Calculated properties

Compound	Space group	Case	Functional	Remark	Result
ferroelectric orthorhombic hafnium oxide	-	H_i–Si_Hf pair, spin-1/2 center with charge 0 and roughly C1 symmetry	r²SCAN on HSE06 geometries	this charge is never the stable one; the electron may be partly the host's own	total spin population on the H atoms 0.22 electrons; total spin population on the Hf atoms 0.04 electrons; total spin population on the O atoms 0.36 electrons; total spin population on the Si atoms 0.39 electrons
HfZrO4	Pc	La on Zr's site next to interstitial H, polar orthorhombic phase, Hf and Zr in alternate (001) planes, charge +1, spin 1/2, about C1 symmetry	PBEsol on HSE06 geometries	a lower, rearranged state exists	total spin population on the H atoms 0.00 electrons; total spin population on the Hf atoms 0.00 electrons; total spin population on the La atoms 0.04 electrons; total spin population on the O atoms 0.98 electrons; total spin population on the Zr atoms -0.01 electrons
anatase titanium dioxide	-	H_i–Y_Ti pair, +1 charge state, S = 1/2, symmetry close to Cs	PBEsol on HSE06 geometries	a lower, rearranged state exists	total spin population on the H atoms 0.00 electrons; total spin population on the O atoms 1.05 electrons; total spin population on the Ti atoms -0.05 electrons; total spin population on the Y atoms 0.00 electrons